r2SCAN+rVV10 gives BiCuInSe4 (R-3m) a volume of 25.0 Å³ per atom.
r2SCAN gives FePd (I41/amd) a density of 9.79 g/cm³, an energy above competing phases of 57 meV/atom, a cohesive energy of 4.45 eV/atom and a states at Fermi level of 0.99 per eV per atom.
r2SCAN gives Sr₂Th₄H₁₃ (P4mm) a shear modulus of 25 GPa and a Young's modulus of 67 GPa.
r2SCAN+DMFT at 600 K with a fixed double counting, paramagnetic gives LiSr3Ni2N3 (Cccm) (double counting: fixed, bands: r2scan, kelvin: 600) a paramagnet's gap by DMFT of 0.0 eV, a paramagnet's largest lasting local moment along one axis by DMFT of 0.62 μB and a largest instantaneous local moment along one axis by DMFT of 1.08 μB.
HSE06 predicts that Ba2Ni2O5 (R32) has a calculated band gap of 3.39 eV.
r2SCAN+rVV10 predicts that Ba₃BiP (Pnma) has a density of 5.01 g/cm³, an energy above competing phases of -6 meV/atom and a cohesive energy of 3.77 eV/atom.
r2SCAN predicts that MoBC (P63mc) has a bulk modulus of 342 GPa.
r2SCAN+rVV10 gives YZr₂Te₃ (P-6m2) a volume of 25.6 Å³ per atom.